Calculated properties

NbSiC2 (space group R3m) | PET-MAD-S 1.6 (machine-learned potential) | E_f: -0.02 eV/atom
monoclinic P₂Se (space group P2₁/m) | r2SCAN+D3(BJ) | theoretical smallest direct gap: 0.608 eV
cubic CuAgRhTa (space group F4̄3m) | HSE06 hybrid DFT | lowest optical-branch frequency at the BZ center (negative for an imaginary mode): 119.4 cm⁻¹
hexagonal TiAs (space group P6₃/mmc), at 7.5 GPa | PBEsol+DMFT | max. long-lived d moment (PM state): 0.101 μ_B | largest instantaneous d-shell moment m_inst: 1.617 μ_B | mass enhancement m*/m: 1.176
Pb5Se4Te (space group R-3m), +1% biaxial strain in the (0001) plane | HSE06 hybrid DFT | theoretical energy band gap: 0.78 eV
tetragonal ZnCd₃Mg₂Te₆ (space group P4̄m2) | optB88-vdW | me*: 0.10 m_0
Hf4AsC2S (space group P-6m2), on the lattice of Hf4AuC2S | DFT (PBEsol) | average nearest-neighbor distance ⟨dNN⟩: 2.399 Å | average of the 12 shortest interatomic distances from the As site: 3.058 Å
rhombohedral TlCsBr₂ (space group R3̄m) | TASK (remark: doubtful) | harmonic mean of the directional hole effective masses: 1.760 m_0